Q: What does r2SCAN give for Pd2Cu2Sn [C2/m, #12] (ε_biax = +1% in the (001) plane)?
A: The calculated band gap is 0.00 eV.

Q: What does TPSS give for ScSbS [P4/nmm, #129] (uniaxially strained by +3% along [001])?
A: The density of states within about 0.2 eV of the Fermi level is 0.121 states/eV per atom.